First-principles data

Compound & Symmetry & Method & Remark & Mixing enthalpy with respect to Pnma LaGaO$_3$ and Pnma LaAlO$_3$ [meV/atom] \\
\hline
La2AlGaO6 & P21/c & HISS & - & 4.521 \\
Al$_3$GaLa$_4$O$_{12}$ & P$\bar{1}$, No. 2 & DFT-PBEsol & doubtful: the cell and its end members may not have kept one structure & 4.616 \\